Formula  Case  Theory  Remark  Closest bonding distance of adsorbate N to surface Ta [Å]
1,2,4-triazole adsorbed on bare θ-TaN(0001), ending in Ta  non-dissociative adsorption, θ = 1.12 nm⁻²  rev-vdW-DF2  the surface is metastable, as it has a lower form  2.15